Calculated properties

Task: estimate the DFT-r2SCAN result for LaMgPdGe2 (space group I-4m2).
Answer: ρ 6.79 g cm⁻³, formation energy ΔE_cp relative to the most competing phases -32 meV/atom, cohesive energy (E_coh) 4.33 eV/atom and D(E_F) 0.27 per eV per atom

Q: What does DFT-r2SCAN give for 4H-SiC?
A: The ρ is 3.22 g cm⁻³, the formation energy ΔE_cp relative to the most competing phases is -299 meV/atom and the cohesive energy (E_coh) is 6.44 eV/atom.
Experimentally, it has a density of 3.211 g/cm³ (4H). Experimentally, SiC (zincblende, F-43m) has a cohesive energy of 6.15 eV per atom.

Q: What does r2SCAN+D4 give for NbMoTe4 (space group Pmn21)?
A: The ρ is 7.37 g cm⁻³, the formation energy ΔE_cp relative to the most competing phases is 16 meV/atom and the D(E_F) is 0.38 per eV per atom.

Task: estimate the r2SCAN+U result for ZnV7O17 (space group C2/m).
Answer: ρ 3.19 g cm⁻³

Q: What does DFT-r2SCAN give for orthorhombic GdNiO3?
A: The ρ is 8.16 g cm⁻³, the formation energy ΔE_cp relative to the most competing phases is -68 meV/atom and the cohesive energy (E_coh) is 5.90 eV/atom.

Task: estimate the DFT-r2SCAN result for Ni33O32 (space group P-42m).
Answer: ρ 6.81 g cm⁻³, formation energy ΔE_cp relative to the most competing phases 101 meV/atom and cohesive energy (E_coh) 4.81 eV/atom

Q: What does r2SCAN+U give for LiMg7GeV15O32 (space group R3)?
A: The ρ is 4.25 g cm⁻³ and the formation energy ΔE_cp relative to the most competing phases is 3 meV/atom.

Q: What does DFT-r2SCAN give for Tl6AgBa14F46 (space group P-3)?
A: The ρ is 6.05 g cm⁻³, the cohesive energy (E_coh) is 4.62 eV/atom and the D(E_F) is 0.136 per eV per atom.

Q: What does DFT-r2SCAN give for Hf5Ta3W4C12 (space group C2/m)?
A: The ρ is 14.24 g cm⁻³, the formation energy ΔE_cp relative to the most competing phases is 50 meV/atom, the cohesive energy (E_coh) is 8.11 eV/atom and the D(E_F) is 0.16 per eV per atom.

Q: What does r2SCAN+rVV10 give for Sr8SiBi2Te3 (space group C2)?
A: The ρ is 5.17 g cm⁻³, the formation energy ΔE_cp relative to the most competing phases is 30 meV/atom and the cohesive energy (E_coh) is 3.72 eV/atom.

Task: estimate the DFT-r2SCAN result for La3Ir2O (space group C2/c).
Answer: ρ 9.51 g cm⁻³, formation energy ΔE_cp relative to the most competing phases 104 meV/atom, cohesive energy (E_coh) 6.29 eV/atom and D(E_F) 0.43 per eV per atom

Task: estimate the r2SCAN+rVV10 result for La3SbHO2Cl (space group P4/nmm).
Answer: ρ 6.11 g cm⁻³, formation energy ΔE_cp relative to the most competing phases 0 meV/atom and cohesive energy (E_coh) 5.75 eV/atom

Q: What does DFT-r2SCAN give for SrSi4O9 (space group Pbcm)?
A: The ρ is 2.92 g cm⁻³, the formation energy ΔE_cp relative to the most competing phases is 40 meV/atom and the cohesive energy (E_coh) is 6.33 eV/atom.

Q: What does DFT-r2SCAN give for ordered Ta0.25Nb1.75O5 (space group Immm)?
A: The ρ is 4.81 g cm⁻³, the formation energy ΔE_cp relative to the most competing phases is 13 meV/atom and the cohesive energy (E_coh) is 6.82 eV/atom.

Q: What does DFT-r2SCAN give for Zr5Cd4SnB8 (space group R3m)?
A: The ρ is 7.19 g cm⁻³, the cohesive energy (E_coh) is 5.49 eV/atom and the D(E_F) is 0.186 per eV per atom.

Q: What does DFT-r2SCAN give for LuAl23B48 (space group R-3m)?
A: The ρ is 3.53 g cm⁻³, the formation energy ΔE_cp relative to the most competing phases is 35 meV/atom, the cohesive energy (E_coh) is 5.40 eV/atom and the D(E_F) is 0.11 per eV per atom.